DFT results

- Cd3HgS4 (P-4m2), I substituting for S (next to 4 Cd), 1 in 16: r2SCAN substitutional energy 1.12 eV
- BeP2 (P41212): LDA theoretical direct band gap 1.364 eV
- VW<sub>3</sub>S<sub>7</sub>Te (P3m1), substitutional antimony impurity at the tungsten site (Sb<sub>W</sub>) (site 1 of 3), 1 in 12: HSE06+D3(BJ) (remark: doubtful: it includes the strain energy of another functional's geometry) substitutional energy 5.79 eV
- SnZrS<sub>2</sub>Te<sub>2</sub> (P3m1): MS-PBEl electronic density of states near the Fermi level (within about 0.4 eV) 0.336 states/eV per atom
- BiIn<sub>7</sub>Au<sub>4</sub> (P-43m), substitutional zinc impurity at the indium site (ZnIn) (site 1 of 3), 1 in 14: PBEsol+SOC electronic density of states near the Fermi level (within about 0.4 eV) 0.340 states/eV per atom
- PtHf<sub>4</sub>S<sub>10</sub> (C2/m): rVV10 cell volume per atom 22.1 Å³/atom
- CuNiScMg (F-43m), (110) slab, 4.4 Å film: r2SCAN mean nearest-neighbour distance 2.469 Å, slab thickness d between the centres of the outermost atoms 2.420 Å, minimum interatomic distance 2.392 Å
- MnHgO<sub>3</sub> (R-3): r2SCAN highest spin moment of any atom 2.614 μ_B
- FeCa<sub>4</sub>O<sub>5</sub> (I4/m), (100) slab, 7.3 Å film: HSE06 ionisation energy 2.94 eV
- IrTiGe (Pnma), (001) slab, 7.3 Å film: mBEEF electronic density of states near the Fermi level (within about 0.2 eV) 0.682 states/eV per atom
- Co5NiAl6 (P2/m), (100) surface, 6.0 Å film: r2SCAN electronic density of states near the Fermi level (within about 0.2 eV) 0.596 states/eV per atom
- AuMg<sub>2</sub>Ba, (001) film, about 13 Å thick (on the ordered crystal's own axes): rev-vdW-DF2 electronic density of states near the Fermi level (within about 0.2 eV) 0.571 states/eV per atom